Calculated properties

Formula  Space group  System  Theory  Remark  Workfunction [eV]
V₂AlC  R3m  (112̄0) facet, film thickness 7.2 Å  r2SCAN  -  3.74
ScNiAl₂  Cmcm  (001) facet, film thickness 16.6 Å  PBEsol  -  4.04
TiAuAl  -  (11-20) film, about 11 Å thick, with Ga for the outermost Al  HISS  doubtful  4.52
Sr₃Pt₄Ge₂  C2/m  (110) facet, film thickness 7.9 Å  PBEsol  -  3.25